Calculated properties

ScZrPd2 intermetallic (Fm-3m) / r2SCAN / theoretical band gap 0.00 eV
La2Ir2AsPO2 (P4mm) / HSE06 / theoretical band gap 0.00 eV